Simulation summary

1. (0001)-oriented α-Al2O3 with a hydroxylated surface (15.3 bridging OH sites/nm²), band of the Al-O stretch of OH bonded to two Al (2 modes per cell) at the reacting site before the step O-H* + O-MoF5* → (O)2MoF4* + HF (earlier: MoF6 binds at O-H and loses F as HF), 1.4 nm² cell: r2SCAN+rVV10 (remark: less sure, as it couples to atoms that were held) contrib. of named motion to band 67 %
2. bare Cu(110), band of the rock of CH3 bonded to Si (mixed with the antisymmetric Si-C stretch of CH3 bonded to Si; the lower in wavenumber of 2 such; 4 modes per cell) at the reacting site after the step SiMe3(NMe2) → SiMe3* + NMe2*, 1.1 nm² cell: r2SCAN+rVV10 (remark: the product may have lower forms) contrib. of named motion to band 57 %
3. Si(001)-2×1 with adsorbed H on all spectator sites, band of the antisymmetric deformation of GeH3 bonded to Si (mixed with the antisymmetric deformation of GeH3 bonded to Sn; 2 modes per cell) at the reacting site after the step Ge2H6(g) → GeH3* + GeH3* (at the two atoms of one dimer (bare Si and bare Sn)), 2.4 nm² cell: r2SCAN+rVV10 (remark: the product may have lower forms) contrib. of named motion to band 70 %
4. β-Si3N4(0001) with 6.0 NH2/nm² and 6.0 NH/nm², band of the skeletal bend at Si bonded to C, N and two O (mixed with the Si-C stretch of C bonded to two C and Si; the highest in wavenumber of 3 such; one mode per cell) at the reacting site after the step N-H* + SiPh(OMe)3 → N-SiPh(OMe)2* + MeOH, 1.5 nm² cell: r2SCAN+rVV10 (remark: the product may have lower forms) contrib. of named motion to band 20 %